First-principles data

Within rev-vdW-DF2, Al(CH2CHCH2)Cl2 adsorbed on Al-terminated NiAl(100) (remark: this method missed its lab check on binding energies) is found to have a harmonic free energy of adsorption at 10 Pa (200 °C) of -1.79 eV, a harmonic free energy of adsorption at 10 Pa (300 °C) of -1.47 eV and a harmonic free energy of adsorption at 10 Pa (400 °C) of -1.16 eV.

Al(C2H5)2F adsorbed on Al-terminated D023-ZrAl3(110) was studied in rev-vdW-DF2 (remark: this method missed its lab check on binding energies; some starts fell apart, so it may be short-lived), where its harmonic free energy of adsorption at 10 Pa (200 °C) equals -0.27 eV, its harmonic free energy of adsorption at 10 Pa (300 °C) equals 0.02 eV and its harmonic free energy of adsorption at 10 Pa (400 °C) equals 0.30 eV.

AlH2Cp adsorbed on Al/Cu-terminated θ-CuAl2(101) was studied in rev-vdW-DF2 (remark: this method missed its lab check on binding energies), where its harmonic free energy of adsorption at 10 Pa (200 °C) equals -0.21 eV, its harmonic free energy of adsorption at 10 Pa (300 °C) equals 0.05 eV and its harmonic free energy of adsorption at 10 Pa (400 °C) equals 0.32 eV.

Hhfac adsorbed on Al/Cu-terminated η2-CuAl(001) (axes b < c < a) (Hhfac: hexafluoroacetylacetone (enol)) was studied in rev-vdW-DF2 (remark: this method missed its lab check on binding energies), where its harmonic free energy of adsorption at 10 Pa (200 °C) equals -1.47 eV, its harmonic free energy of adsorption at 10 Pa (300 °C) equals -1.16 eV and its harmonic free energy of adsorption at 10 Pa (400 °C) equals -0.86 eV.

Al(CH3)3 on the (100) surface of rhodium was studied in r²SCAN+rVV10//rev-vdW-DF2 (remark: the same calculation in rev-vdW-DF2 missed its lab check on binding energies), where its harmonic free energy of adsorption at 10 Pa (200 °C) equals -1.37 eV, its harmonic free energy of adsorption at 10 Pa (300 °C) equals -1.07 eV and its harmonic free energy of adsorption at 10 Pa (400 °C) equals -0.77 eV.

SiF3CH3 adsorbed on Si-terminated HfSi(210) (axes b < c < a) was studied in optB88-vdW//rev-vdW-DF2 (remark: the same calculation in rev-vdW-DF2 missed its lab check on binding energies), where its harmonic free energy of adsorption at 10 Pa (200 °C) equals 0.54 eV, its harmonic free energy of adsorption at 10 Pa (300 °C) equals 0.77 eV and its harmonic free energy of adsorption at 10 Pa (400 °C) equals 1.00 eV.